Calculations on HfAlON glass (25.7 at.% Hf, 10.5 at.% Al, 57.5 at.% O and 6.4 at.% N) with r2SCAN+rVV10 (remark: a learned potential made the glass) yield a ρ of 8.33 g/cc.